Simulation summary

| crystal | case | theory | remark | result |
|---|---|---|---|---|
| non-crystalline In–Ga–Zn oxide with [In]:[Ga]:[Zn] = 10:1:1 | O atom (bonded to 4 In at 2.03 to 2.48 Å), defect-free, quenched sample 6 | r2SCAN with semicore states | such values missed their lab check; a learned potential made the glass | quadrupole coupling C_Q of ¹⁷O 2.17 MHz |
| non-crystalline In-Zn oxide of metal composition In:Zn = 2:1 | O atom (bonded to 1 In and 3 Zn; 2.81 Å from the defect) at an O vacancy holding two H (charge +2; as one H on metal and a hydroxyl; the missing O was bonded to 1 In and 2 Zn; nearest metals Zn at 1.7 Å, In at 2.1 Å, Zn at 2.5 Å, In at 3.4 Å and In at 3.5 Å) | r2SCAN meta-GGA | such values missed their lab check; a learned potential made the glass | quadrupole coupling C_Q of ¹⁷O 3.59 MHz; field-gradient asymmetry η 0.59 |
| non-crystalline Ga-Zn oxide of metal composition Ga:Zn = 1:2 | O atom (bonded to 1 Ga and 2 Zn; 3.54 Å from the defect) at interstitial H (charge +1; as a hydroxyl; nearest metals Zn at 2.4 Å, Ga at 2.4 Å, Zn at 2.5 Å, Zn at 2.7 Å and Ga at 2.9 Å) | LAK on r2SCAN geometries | such values missed their lab check; a learned potential made the glass | quadrupole coupling C_Q of ¹⁷O 4.40 MHz |
| amorphous Ga2O3 | O atom (bonded to 3 Ga; to 2 Ga without the defect; 3.27 Å from the defect) at an O vacancy holding two H (charge 0; as two H on metals; the missing O was bonded to 3 Ga; nearest metals Ga at 1.6 Å, Ga at 2.0 Å, Ga at 2.1 Å, Ga at 3.0 Å and Ga at 3.6 Å) | r2SCAN meta-GGA | such values missed their lab check; a learned potential made the glass | quadrupole coupling C_Q of ¹⁷O 4.65 MHz; field-gradient asymmetry η 0.89 |
| amorphous In-Ga-Zn oxide (In:Ga:Zn = 4:1:1) | O atom (bonded to 2 Ga and 2 Zn at 1.83 to 2.41 Å), defect-free, quenched sample 5 | r2SCAN with semicore states | such values missed their lab check; a learned potential made the glass | quadrupole coupling C_Q of ¹⁷O -3.99 MHz |
| non-crystalline In–Ga–Zn oxide with [In]:[Ga]:[Zn] = 5:1:6 | O atom (of a hydroxyl; neighbours Zn at 1.94 Å (which has 4 O), In at 2.14 Å (5 O); H at 0.976 Å; 0.98 Å from the defect) at interstitial H (charge -1; as a hydroxyl; nearest metals Zn at 2.3 Å, In at 2.5 Å, Ga at 2.8 Å, In at 3.0 Å and Zn at 3.2 Å) | LAK on r2SCAN geometries | such values missed their lab check; a learned potential made the glass; it may ionize in a larger cell; metals trap two of the electrons, and in HSE06 such forms are almost never as stable as charge +1; includes a lasting rearrangement of the glass | quadrupole coupling C_Q of ¹⁷O 6.67 MHz; field-gradient asymmetry η 0.78 |
| non-crystalline In-Ga oxide of metal composition In:Ga = 3:1 | O atom (bonded to 4 In; to 3 In without the defect; 3.70 Å from the defect) at interstitial H (charge -1; as H on metal; nearest metals In at 1.8 Å, In at 2.1 Å, In at 2.3 Å, In at 2.8 Å and In at 3.5 Å) | r2SCAN meta-GGA | such values missed their lab check; a learned potential made the glass; usually not the lowest form at this charge | quadrupole coupling C_Q of ¹⁷O -2.67 MHz; field-gradient asymmetry η 0.78 |
| non-crystalline In-Ga oxide of metal composition In:Ga = 1:5 | O atom (bonded to 1 In and 2 Ga; 1.65 Å from the defect) at an O vacancy (charge +2; the missing O was bonded to 3 Ga; nearest metals Ga at 1.6 Å, Ga at 2.0 Å, Ga at 2.1 Å, In at 2.9 Å and Ga at 3.6 Å) | r2SCAN meta-GGA | such values missed their lab check; a learned potential made the glass | quadrupole coupling C_Q of ¹⁷O 5.64 MHz; field-gradient asymmetry η 0.27 |